[HSE06] K2TlPdF6 (space group C2/m): computed minimum direct energy gap = 2.27 eV
[HSE06] WMoSeS3 (space group P3m1): computed minimum direct energy gap = 1.06 eV, computed E_gap with SO coupling = 0.77 eV, computed minimum vertical band gap in the presence of SOC = 0.77 eV
[HSE06] Ba2CdZnO2Te2 (space group P3m1): computed minimum direct energy gap = 2.68 eV, computed E_gap with SO coupling = 2.39 eV, computed minimum vertical band gap in the presence of SOC = 2.39 eV
[HSE06] NiTi3Sn2(PO4)6 (space group R3): computed minimum direct energy gap = 3.93 eV, computed E_gap with SO coupling = 3.92 eV
[HSE06] Sr3Hf2O7 (space group Ccce): computed minimum direct energy gap = 5.73 eV, computed E_gap with SO coupling = 5.69 eV, computed minimum vertical band gap in the presence of SOC = 5.69 eV
[HSE06] C11H12N4O3S (space group P-1): computed minimum direct energy gap = 3.55 eV, computed E_gap with SO coupling = 3.52 eV
[HSE06] TlScSe4 (space group P4/nbm): computed minimum direct energy gap = 2.00 eV, computed E_gap with SO coupling = 0.74 eV, computed minimum vertical band gap in the presence of SOC = 1.77 eV
[HSE06] AgAl2O(BO3)2 (space group C2): computed minimum direct energy gap = 1.84 eV